Simulation summary

| crystal | symmetry | method | volume [Å³/atom] |
|---|---|---|---|
| orthorhombic La3MgN | Pmmm, No. 47 | GGA-PBEsol | 26.8 |
| tetragonal GeRh4Sc2Sn | P4/nmm, No. 129 | HSE | 15.5 |